DFT results

Calculations on the gas-phase ligand exchange Al(CH3CH(CH3)O)(CH3)2 + BH3 → AlH(CH3CH(CH3)O)(CH3) + BH2CH3 with CCSD(T)//ωB97X-D3(BJ) (remark: not checked against measurements) yield an enthalpy of reaction at 298 K of -8.3 kJ/mol.
With PW6B95-D3(BJ)//ωB97X-D3(BJ), we obtain for the reaction MoF6(g) + SiHCl3(g) → Mo(SiCl3)F5(g) + HF(g) (remark: not checked against measurements) an enthalpy of reaction at 298 K of 77.6 kJ/mol.
With PBE0-D3(BJ)//ωB97X-D3(BJ), we obtain for the gas-phase reaction of Ni(CO)3 with SiH2Cl2 giving the oxidative-addition product Ni(SiH2Cl)Cl(CO)3 (remark: the same calculation in ωB97M-V missed its lab check on transition metals' reaction enthalpies; a species has a lower, rearranged form; the path may end in a higher isomer of the product) an enthalpy of reaction at 298 K of 60.3 kJ/mol.
Calculations on the gas-phase reaction cyclo[CH2CH2CH2CH2CHCH] → cyclo[CCHCH2CH2CH2CH] + H2 with RPBE//PBE0-D3(BJ) (remark: not checked against measurements) yield a reaction enthalpy at 298 K of 258.0 kJ/mol.
Calculations on the gas-phase reaction Zr(OtBu)4 + HF → ZrF(OtBu)3 + tBuOH with PBE0-D3(BJ) (remark: not checked against measurements) yield a reaction enthalpy at 298 K of -42.8 kJ/mol and an entropy change of the reaction at 298 K and 1 bar of 9 J/(mol K).
Calculations on the addition reaction MoO2I2 + Si2H6 → Mo(SiH3O)2I2 in the gas phase with ωB97M-V//ωB97X-D3(BJ) (remark: not checked against measurements) yield an enthalpy of reaction at 298 K of -211.0 kJ/mol, a Δ_rG(100 °C, 1 bar) of -157.3 kJ/mol, a Δ_rG(200 °C, 1 bar) of -141.1 kJ/mol, a Δ_rG(300 °C, 1 bar) of -124.7 kJ/mol and a Δ_rG(400 °C, 1 bar) of -108.2 kJ/mol.
With CCSD(T)//PBE0-D3(BJ), we obtain for the gas-phase reaction Rh(EtCp)(chd) → Rh(cyclo[CH2CHCHCHCHCH]) + cyclo[C(CH2CH3)CHCH2CHCH] (chd: 1,3-cyclohexadiene) (remark: not checked against measurements; a ground state's spin is unsure) a reaction enthalpy at 298 K of 367.8 kJ/mol.
With ωB97M(2)//PBE0-D3(BJ), we obtain for the gas-phase reaction SiCl3(NHMe) → SiHCl3 + HN=CH2 (remark: not checked against measurements) a reaction enthalpy at 298 K of 182.9 kJ/mol.